DFT results

Q: What does optB88-vdW//r²SCAN+rVV10 give for the reaction O-H* + HfCp(NMe2)3 → O-Hf(C5H5)(NMe2)2* + HNMe2 (HfCp(NMe2)3 = (cyclopentadienyl)tris(dimethylamido)hafnium) on amorphous HfO2 with 6.7 OH/nm² (1.19 nm² cell) (remark: not checked against measurements; one patch of a glass that a learned potential made)?
A: The reaction energy with the products still adsorbed, referenced to the separated reactants is -2.43 eV, the ΔE, separated reactants → separated products is -1.63 eV, the annealed-surface reaction energy, separated reactants to separated products is -1.85 eV and the desorption energy E_des of the gas-phase product is 0.79 eV.

Q: What does optB88-vdW//rev-vdW-DF2 give for the reaction Ni(dmap)* → Ni(CH3N(CH3)CH2C(CH3)O)* + H* on Ni(111) (dmap: 1-dimethylamino-2-propoxide) (remark: this method puts whole depositions too far uphill)?
A: The reaction energy for separately adsorbed reactants and products is 0.17 eV.

Task: estimate the r²SCAN+rVV10 result for the reaction La-O + HF → La-F + H-O of one molecule with one La-O bond in amorphous La2O3 (at one 2.36 Å bond picked for a low transition state, with the attacked La bonded to 6 O, and the leaving O to 3 La at angles of 106° and 106° to the bond) (remark: this method missed its lab check on reaction energies; a learned potential made the glass; other bonds change too; the search is unsure in glasses with a metal; the molecule falls apart with no barrier; the attacked bond doesn't fully break).
Answer: E(product) − E(empty glass) − E(free molecule) -2.62 eV

Task: estimate the optB88-vdW//r²SCAN+rVV10 result for the reaction SiMe3(NMe2) → C5H14NSi* + H* (by C-H scission, on the surface's metal atoms; SiMe3(NMe2) = (dimethylamino)trimethylsilane) on pristine (100) surface of TiN (1.16 nm² cell) (remark: not checked against measurements).
Answer: reaction energy with the products still adsorbed, referenced to the separated reactants -0.81 eV

Task: estimate the r²SCAN+rVV10//rev-vdW-DF2 result for the reaction Ru(dmbd)(CO)3* → Ru(CH3C(CH)C(CH2)CH3)(CO)3* + H* on Ru/Si-terminated CsCl-type RuSi(110) (dmbd: 2,3-dimethylbutadiene) (remark: this method puts whole depositions too far uphill).
Answer: reaction energy for separately adsorbed reactants and products -1.04 eV

Q: What does optB88-vdW//r²SCAN+rVV10 give for the reaction AlH3(NMe3) → AlH3* + NMe3 (AlH3(NMe3) = trihydrido(trimethylamine)aluminium) on a-Si3N4 with 4.3 NH2/nm² and 4.3 NH/nm² (1.16 nm² cell) (remark: not checked against measurements; its edge-sharing tetrahedra may be unusually reactive; one patch of a glass that a learned potential made; the slab has a lower form)?
A: The reaction energy with the products still adsorbed, referenced to the separated reactants is -1.02 eV, the ΔE, separated reactants → separated products is -0.34 eV and the desorption energy E_des of the gas-phase product is 0.68 eV.

Task: estimate the rev-vdW-DF2//r²SCAN+rVV10 result for the reaction [C2H3O2]* + Mo(C6H6)2 → [C2H3O2]Mo(C6H6)* + C6H6 at a full inhibitor layer of acetic acid (bound by AcOH + OH* → C2H3O2* + H2O; 3.4 per nm²) on amorphous SiO2 with 4.1 OH/nm² (1.45 nm² cell) (remark: not checked against measurements; a structure isn't fully relaxed; one patch of a glass that a learned potential made; the slab has a lower form).
Answer: ΔE, separated reactants → separated products 1.29 eV

Task: estimate the optB88-vdW//r²SCAN+rVV10 result for the reaction RuO4 → RuO3* + O* at a full inhibitor layer of (dimethylamino)trimethylsilane (bound by SiMe3(NMe2) → SiC5H14N* + ½ H2; 1.9 per nm²) on bare Ru(0001) (1.57 nm² cell) (remark: not checked against measurements; its electronic state is in doubt; the inhibitors move aside, over an unknown barrier).
Answer: reaction energy with the products still adsorbed, referenced to the separated reactants -4.15 eV